| formula | space group | case | theory | V_Cu hopping barrier E$_{mig}$ for the easiest percolating pathway at the HSE06 level [eV] |
|---|---|---|---|---|
| Cu3HgZn2GaSiTe8 | P-4 | ion: Cu, by: vacancy, directions: 1 | HSE06 (on a learned potential's structures, which DFT didn't relax again where its forces were small, with any size correction from that potential's own relaxations, and in HSE06's lattice) | 0.71 |